Calculated properties

CaAg [Cmcm], on the lattice of YAg; PBEsol; ⟨d_NN⟩: 2.946 Å; avg. NN distance at the Ca site (7 neighbors): 3.062 Å
zinc blende cadmium(II) selenide [F4̄3m, cubic], +3% biaxial strain in the (111) plane, other dimensions held; r²SCAN; ⟨d_NN⟩: 2.696 Å; shortest Cd–neighbor distance in the first coordination shell: 2.696 Å; d_max from Cd to its first coordination shell: 2.717 Å
La3AlS [Pm-3m], on the lattice of La3ScS; r²SCAN; ⟨d_NN⟩: 3.019 Å; avg. NN distance at the Al site (12 neighbors): 3.942 Å
germanium(IV) oxide [P2₁/c, monoclinic], on the lattice of TiO2; r²SCAN; ⟨d_NN⟩: 1.803 Å; avg. NN distance at the Ge site (7 neighbors): 2.052 Å
Zr2Te3SeCl4 [Cm], +1.5% shear strain between [100] and [010]; HSE06; ⟨d_NN⟩: 2.566 Å; shortest Se–neighbor distance in the first coordination shell: 2.501 Å; d_max from Se to its first coordination shell: 3.124 Å
ordered In₀.₅Al₀.₅N [Pmc2₁, orthorhombic], -2.4% biaxial strain in the (010) plane, other dimensions held; r²SCAN; ⟨d_NN⟩: 1.926 Å; shortest In–neighbor distance in the first coordination shell: 2.104 Å; d_max from In to its first coordination shell: 2.151 Å
NiW₃B₄ [Cm, monoclinic], +1.8% shear strain between [100] and [010]; r²SCAN; ⟨d_NN⟩: 2.025 Å; shortest W–neighbor distance in the first coordination shell: 2.257 Å; d_max from W to its first coordination shell: 2.410 Å
InAl₄NAs₄ [R3m, rhombohedral], on the lattice of InGa4NAs4; r²SCAN; ⟨d_NN⟩: 2.305 Å; average distance from the Al site to its first coordination shell: 2.386 Å